Simulation summary

α-cristobalite SiO<sub>2</sub>(101) slab bearing 4.9 single silanols (≡Si-OH) per square nanometer of surface, band of the O-H stretch of weakly hydrogen-bonded OH bonded to Si (the lower in wavenumber of 2 such; one mode per cell) at the reacting site after the step O-H* + HfCp2Me2 → O-Hf(C5H5)2Me* + CH4, 1.6 nm² supercell by r2SCAN+rVV10 (remark: such values missed their lab check in r2SCAN+rVV10; the product may have lower forms; rough for a hydrogen-bonded group) => fundamental frequency in the Morse oscillator model 3418 cm^-1
m-hafnium oxide, complex formed by a carbon substitutional on oxygen and a scandium substitutional on hafnium (C<sub>O</sub>–Sc<sub>Hf</sub>), charge +1, spin 1, on the O site with 3 Hf at a mean 2.08 Å, about C1 symmetry, nucleus: Sc with 6 O at 2.06 to 2.19 Å and 1 C at 2.31 Å, part of the defect, 2.31 Å from the atom with the most spin by HSE06 (remark: the ground state is unsure) => local spin population from Voronoi analysis 0.099 electrons, s-projected spin magnetization within the atom's PAW sphere 0.002 electrons, site-projected net spin of p character (PAW sphere) 0.013 electrons, N<sub>d</sub>↑ − N<sub>d</sub>↓ in the atom's PAW sphere 0.079 electrons
H-passivated Si(100)-2×1 surface made up of H–Si–Si–H dimers, band of the symmetric B-H stretch of BH2 bonded to B (one mode per cell) at the reacting site after the step Si-H* + B2H6 → Si-B2H5* + H2, 1.2 nm² supercell by r2SCAN+rVV10 (remark: not checked against measurements; the product may have lower forms) => infrared band strength per cell for out-of-plane polarisation 0.6 km/mol
bare Ru(0001), ordered monolayer of the carboxylic acid C12H25NO2 (R-COOH → RCOO* + ½ H2, R = 11-aminoundecyl), 5.29 molecules per nm², 1 per cell by rev-vdW-DF2 (remark: this kind of calculation missed its lab check; such tilts were far too large) => off-normal tilt of the molecular chains 5 deg
α-alumina, complex formed by a carbon substitutional on oxygen and a zirconium substitutional on aluminum (C<sub>O</sub>–Zr<sub>Al</sub>), net charge +1 e by r2SCAN (remark: such values missed their lab check) => initial-state O 1s core-level shift ΔE<sub>B</sub> with respect to the perfect crystal for the atom at 2.1 Å from the defect centre 0.13 eV, initial-state O 1s BE shift vs. the perfect crystal (avg. of 2 atoms, 2.3 Å from defect center) 0.51 eV, initial-state O 1s core-level shift ΔE<sub>B</sub> with respect to the perfect crystal for the atom at 2.4 Å from the defect centre 1.87 eV, initial-state O 1s core-level shift ΔE<sub>B</sub> with respect to the perfect crystal for the atom at 2.5 Å from the defect centre 0.69 eV, initial-state O 1s core-level shift ΔE<sub>B</sub> with respect to the perfect crystal for the atom at 2.8 Å from the defect centre 0.55 eV, initial-state O 1s core-level shift ΔE<sub>B</sub> with respect to the perfect crystal for the atom at 2.9 Å from the defect centre 0.23 eV
the reaction Ir(EtCp)(cod)* + O* → Ir(EtCp)* + cyclo[CH(O)CH2CH2CHCHCH2CH2CH]* on Ir(100), cod: 1,5-cyclooctadiene by RPBE//rev-vdW-DF2 (remark: the path may rise further; only an estimate, as no saddle converged) => reaction barrier referenced to the separately adsorbed reactants 0.84 eV